Relaxed structures from a DFT study of SiCl2 adsorbed on Si-terminated Mo3Si(110) precovered with 14.8 N per nm²

They can include metastable forms and reference structures, such as a clean host or a free molecule. Learned potentials proposed many of the starting structures, and made any amorphous part.

A slab (Cl2Mo48N20Si25), relaxed in rev-vdW-DF2 with the first 32 atoms held:
95
Lattice="11.9807 0 0 -3.9936 11.2955 0 0 0 22.5" pbc="T T F"
Si 5.99 0 6
Si 9.984 1.412 6
Si 1.997 2.824 6
Si 5.99 4.236 6
Si -1.997 5.648 6
Si 1.997 7.06 6
Si 5.99 8.472 6
Si -1.997 9.884 6
Mo 0.499 0.706 6.865
Mo 3.494 0.706 6.865
Mo -0.499 3.53 6.865
Mo 8.486 3.53 6.865
Mo 4.493 6.354 6.865
Mo 7.488 6.354 6.865
Mo 0.499 9.178 6.865
Mo 3.494 9.178 6.865
Mo 7.987 0.706 7.729
Mo 5.99 2.118 7.729
Mo 3.994 3.53 7.729
Mo 1.997 4.942 7.729
Mo 0 6.354 7.729
Mo -1.997 7.766 7.729
Mo 7.987 9.178 7.729
Mo 5.99 10.589 7.729
Mo 1.498 2.118 8.594
Mo 10.483 2.118 8.594
Mo 6.489 4.942 8.594
Mo 9.485 4.942 8.594
Mo 2.496 7.766 8.594
Mo 5.491 7.766 8.594
Mo -1.498 10.589 8.594
Mo 1.498 10.589 8.594
Si 4.038 1.399 9.429
Si 8.037 2.801 9.409
Si 0.011 4.256 9.394
Si 7.992 7.124 9.412
Si -0.013 8.492 9.428
Si 4.026 9.864 9.421
Si -3.952 11.216 9.379
Si 3.915 5.625 9.466
Mo 5.438 3.457 10.274
Mo 9.594 0.532 10.405
Mo 6.711 0.767 10.435
Mo 2.507 3.553 10.359
Mo 1.388 6.269 10.456
Mo -1.428 6.418 10.539
Mo -2.496 9.074 10.522
Mo 6.63 9.213 10.564
Mo -0.1 2.084 10.915
Mo 7.851 4.961 10.913
Mo 1.932 0.771 11.022
Mo 9.995 3.632 11.114
Mo 5.912 6.307 11.09
Mo 3.905 7.777 11.077
Mo 1.95 9.237 11.123
Mo 0.003 10.764 11.124
N 8.304 0.881 11.882
N 9.495 5.564 12.043
N 0.151 6.123 12.005
Mo 4.482 2.213 12.082
Mo -0.424 8.152 12.112
N 8.222 9.25 12.059
Mo 7.393 2.62 12.176
Mo 3.445 5.09 12.292
N 2.715 3.205 12.517
Mo 8.151 7.318 12.497
N 5.897 9.911 12.481
Mo 7.548 11.125 12.514
Mo 3.943 10.384 12.583
N -0.128 3.224 12.725
N 5.149 5.776 12.932
Si 5.839 8.199 13.014
N 1.488 0.755 13.162
Si 2.59 7.503 13.243
N 4.28 0.231 13.266
Si 10.533 2.184 13.285
N 9.188 3.22 13.267
Si 6.518 4.804 13.322
N 4.12 8.301 13.29
N 1.293 8.678 13.255
Si 1.414 2.511 13.441
N 6.047 3.093 13.434
Si 1.562 10.406 13.405
Si -1.306 10.802 13.37
Si 9.336 4.945 13.721
N 2.277 5.927 13.803
Mo 0.463 5.005 13.851
N 10.794 0.703 13.981
N 7.806 5.633 14.084
N 3.05 10.813 14.099
Si -1.336 8.643 14.389
N -1.188 5.366 14.519
N 1.127 3.536 14.777
Cl 8.642 8.348 14.994
Cl -0.262 8.703 16.169

A slab (Cl2Mo48N20Si25), relaxed in rev-vdW-DF2 with the first 32 atoms held:
95
Lattice="11.9807 0 0 -3.9936 11.2955 0 0 0 22.5" pbc="T T F"
Si 5.99 0 6
Si 9.984 1.412 6
Si 1.997 2.824 6
Si 5.99 4.236 6
Si -1.997 5.648 6
Si 1.997 7.06 6
Si 5.99 8.472 6
Si -1.997 9.884 6
Mo 0.499 0.706 6.865
Mo 3.494 0.706 6.865
Mo -0.499 3.53 6.865
Mo 8.486 3.53 6.865
Mo 4.493 6.354 6.865
Mo 7.488 6.354 6.865
Mo 0.499 9.178 6.865
Mo 3.494 9.178 6.865
Mo 7.987 0.706 7.729
Mo 5.99 2.118 7.729
Mo 3.994 3.53 7.729
Mo 1.997 4.942 7.729
Mo 0 6.354 7.729
Mo -1.997 7.766 7.729
Mo 7.987 9.178 7.729
Mo 5.99 10.589 7.729
Mo 1.498 2.118 8.594
Mo 10.483 2.118 8.594
Mo 6.489 4.942 8.594
Mo 9.485 4.942 8.594
Mo 2.496 7.766 8.594
Mo 5.491 7.766 8.594
Mo -1.498 10.589 8.594
Mo 1.498 10.589 8.594
Si 4.012 1.411 9.427
Si 8.042 2.788 9.419
Si 0.005 4.258 9.412
Si 8.03 7.071 9.383
Si 0.002 8.486 9.415
Si 3.981 9.893 9.358
Si -3.959 11.225 9.37
Si 3.912 5.645 9.467
Mo 5.407 3.483 10.277
Mo 6.642 0.811 10.435
Mo 2.489 3.586 10.384
Mo 6.726 9.132 10.436
Mo 9.532 0.441 10.477
Mo 1.411 6.261 10.485
Mo -2.457 9.024 10.535
Mo -1.427 6.431 10.567
Mo -0.127 2.065 10.924
Mo 7.834 4.955 10.925
Mo 1.91 0.751 11.043
Mo 1.949 9.215 11.043
Mo 9.959 3.61 11.12
Mo 5.889 6.313 11.086
Mo 3.943 7.86 11.08
Mo 0.017 10.786 11.111
N 5.759 10.128 11.808
N 8.143 0.794 11.928
N 0.152 6.141 12.021
Mo 4.439 2.248 12.093
N 9.492 5.568 12.057
Mo -0.333 8.182 12.125
N 8.21 9.167 12.055
Mo 7.336 2.621 12.176
Mo 3.404 5.21 12.278
Mo 7.538 11.031 12.365
N 2.709 3.285 12.528
Mo 8.096 7.271 12.518
N -0.138 3.14 12.814
N 4.354 0.283 13.208
N 1.471 0.764 13.225
Si 10.467 2.102 13.213
N 5.168 5.901 13.15
N 1.425 8.852 13.211
N 9.165 3.2 13.255
Si 6.506 4.79 13.329
Si 5.713 7.591 13.319
Si 2.681 7.651 13.271
N 4.238 8.523 13.345
Si 1.767 10.578 13.261
Mo 4.643 10.791 13.313
N 5.98 3.103 13.441
Si -1.237 10.863 13.395
Si 1.434 2.53 13.459
Si 9.347 4.918 13.726
N 10.337 0.515 13.837
N 2.283 6.08 13.832
Mo 0.51 5.047 13.877
N 7.811 5.595 14.106
N 3.09 10.997 14.24
Si -1.193 8.698 14.412
N -1.169 5.334 14.511
N 1.209 3.595 14.787
Cl 8.772 8.34 14.984
Cl -0.152 8.748 16.206

A slab (Mo48N20Si24), relaxed in rev-vdW-DF2 with the first 32 atoms held:
92
Lattice="11.9807 0 0 -3.9936 11.2955 0 0 0 22.5" pbc="T T F"
Si 5.99 0 6
Si 9.984 1.412 6
Si 1.997 2.824 6
Si 5.99 4.236 6
Si -1.997 5.648 6
Si 1.997 7.06 6
Si 5.99 8.472 6
Si -1.997 9.884 6
Mo 0.499 0.706 6.865
Mo 3.494 0.706 6.865
Mo -0.499 3.53 6.865
Mo 8.486 3.53 6.865
Mo 4.493 6.354 6.865
Mo 7.488 6.354 6.865
Mo 0.499 9.178 6.865
Mo 3.494 9.178 6.865
Mo 7.987 0.706 7.729
Mo 5.99 2.118 7.729
Mo 3.994 3.53 7.729
Mo 1.997 4.942 7.729
Mo 0 6.354 7.729
Mo -1.997 7.766 7.729
Mo 7.987 9.178 7.729
Mo 5.99 10.589 7.729
Mo 1.498 2.118 8.594
Mo 10.483 2.118 8.594
Mo 6.489 4.942 8.594
Mo 9.485 4.942 8.594
Mo 2.496 7.766 8.594
Mo 5.491 7.766 8.594
Mo -1.498 10.589 8.594
Mo 1.498 10.589 8.594
Si 4.008 1.423 9.411
Si 8.041 2.776 9.416
Si 0.001 4.26 9.404
Si 8.031 7.073 9.383
Si -0.008 8.49 9.433
Si 3.974 9.89 9.373
Si -3.96 11.232 9.375
Si 3.916 5.633 9.461
Mo 5.419 3.471 10.285
Mo 6.642 0.809 10.448
Mo 2.498 3.577 10.389
Mo 6.702 9.139 10.419
Mo 9.524 0.448 10.474
Mo 1.425 6.234 10.514
Mo -2.493 9.052 10.523
Mo -1.43 6.477 10.571
Mo -0.118 2.068 10.925
Mo 7.832 4.939 10.907
Mo 1.919 0.743 11.042
Mo 1.932 9.181 11.04
Mo 9.957 3.608 11.091
Mo 5.868 6.294 11.098
Mo 3.923 7.819 11.079
Mo 0.048 10.796 11.077
N 5.737 10.12 11.798
N 8.143 0.789 11.935
N 9.525 5.552 12.034
N 0.167 6.218 12.02
Mo 4.468 2.216 12.112
Mo -0.361 8.237 12.146
N 8.189 9.118 12.066
Mo 7.351 2.622 12.193
Mo 3.421 5.156 12.279
Mo 7.538 10.998 12.335
Mo 8.073 7.202 12.439
N 2.722 3.198 12.535
N -0.093 3.064 12.838
N 4.294 0.209 13.211
N 1.49 0.636 13.195
Si 10.468 2.082 13.2
N 5.178 5.883 13.178
N 1.399 8.806 13.248
N 9.193 3.212 13.263
Si 6.541 4.802 13.337
Si 2.663 7.612 13.265
Si 5.709 7.584 13.345
N 4.215 8.494 13.33
Si 1.725 10.536 13.276
Si -1.259 10.618 13.33
Mo 4.636 10.777 13.313
Si 1.464 2.41 13.471
N 6.013 3.108 13.466
Si 9.404 4.933 13.707
N 10.329 0.497 13.82
N 2.287 6.039 13.845
Mo 0.581 4.965 13.886
N 7.872 5.663 14.066
N 3.07 10.981 14.219
N -1.1 5.341 14.479
N 1.242 3.505 14.795
